PBE run on tetragonal CsAuI3 (space group I4/mmm) (remark: doubtful) finished: mean distance from I to its nearest neighbour = 2.693 Å
SevenNet-0 (machine-learned potential) run on PdBeF6 (space group R-3, rhombohedral) finished: formation energy = -1.8 eV/atom
PBEsol run on orthorhombic ruthenium diboride, (1 0 0) slab, thickness t = 4.3 Å (remark: doubtful) finished: work function = 5.0 eV
r²SCAN run on MgAs2O6 (space group P42/mnm), (100) surface, 8.9 Å film (remark: doubtful: it includes the strain energy of another functional's geometry) finished: surface energy = 0.7 J/m2
revPBE run on palladium silicide (Pd2Si) (space group P-62m, hexagonal), (10-10) slab, thickness t = 11.2 Å finished: work function = 4.5 eV; vs measured: Pd2Si (P-62m): work function 5.1 eV
PBE+D3(BJ) run on Zn2NCl (space group P3m1, trigonal), two-dimensional structure, N = 3 layers finished: cleavage energy = 0.4 J/m2
r²SCAN run on Sn2NaAs2 (space group R-3m, rhombohedral), (11-20) slab, thickness t = 8.1 Å finished: density of states within about 0.2 eV of the Fermi level = 0.516 states/eV per atom
PBE+D3(BJ) run on Ga3Te2Se (space group Cm, monoclinic) finished: hole mass (harmonic mean over directions) = 0.345 m_e
PBE run on Mn3Ge (space group Pm-3m, cubic), (1 1 1) slab, thickness t = 6.2 Å finished: work function = 4.5 eV
PBE+D3(BJ) run on ordered W0.5Mo0.5Te2 (space group Cm, monoclinic) (remark: doubtful) finished: mean electron effective mass = 0.46 m_e
BLYP run on NbSiC2 (space group R3m, rhombohedral), Al_Si, doped with 14.3% aluminum finished: density of states within about 0.4 eV of the Fermi level = 0.388 states/eV per atom
PBE run on diniobium carbide (Nb2C) (space group P-3m1, trigonal), (11-20) slab, thickness t = 4.7 Å finished: work function = 3.4 eV
MACE-MPA-0 (machine-learned potential) run on CuGdAs2 (space group P4/nmm, tetragonal), (1 0 0) slab, thickness t = 5.9 Å finished: surface energy = 1.0 J/m2
LDA run on monteponite (cadmium oxide), P_O, 1 out of 16 (remark: doubtful: the moment doesn't fit the electron count, so bands are partly filled on this k-mesh) finished: net spin moment of the cell = 0.852 μB, largest spin moment on one atom = 0.167 μB
PBE run on gamma′-AlCu3 finished: formation energy = -0.2 eV/atom; vs measured: AlCu3 (phase not stated): formation enthalpy -16.8 kcal/mol (298 K)
LDA run on TaP (space group P-6m2), (11-20) surface, 6.6 Å film (remark: doubtful: it includes the strain energy of another functional's geometry) finished: surface energy = 2.8 J/m2
PW91 run on θ-tantalum nitride (space group P-6m2, hexagonal), (11-20) slab, thickness t = 5.9 Å (remark: doubtful: it includes the strain energy of another functional's geometry) finished: surface energy = 3.2 J/m2
HSE06@PBE run on cotunnite (lead chloride), (0 1 0) slab, thickness t = 4.5 Å finished: electron affinity = 3.7 eV
SevenNet-l3i5 (machine-learned potential) run on TlMo3Te3 (space group P6_3/m, hexagonal), (0001) slab, thickness t = 11.5 Å finished: surface energy = 0.6 J/m2
PBE run on SnTiS4, Cl_S (next to 1 Sn and 2 Ti) in a sheet, biaxial ε∥ = -3%, doping level 1 in 24 finished: lattice constant a = 3.446 Å, lattice constant b = 6.117 Å, height between the outermost atoms = 3.024 Å, mean distance from the doped site to its 3 nearest neighbours = 2.669 Å, change in area per atom = 0.000 %
WC run on scandium monosulfide (ScS) (space group Immm, orthorhombic), (110) biaxial strain, ε∥ = -0.75% finished: density of states within about 0.4 eV of the Fermi level = 0.501 states/eV per atom
PBEsol run on MgMnO3 (space group R-3), neutral Li interstitial, 40-atom cell finished: largest shift of a host atom = 0.134 Å
AM05 run on Hf4ZrTi2IrSi8 (space group Pm) (remark: doubtful: it includes the strain energy of another functional's geometry) finished: formation energy = -0.8 eV/atom
PBE run on CoVSi (space group Pnma, orthorhombic), (0 1 0) slab, thickness t = 5.3 Å finished: mean distance to the nearest neighbour = 2.295 Å, distance between the film's outermost nuclei = 3.995 Å, shortest distance between two atoms = 2.230 Å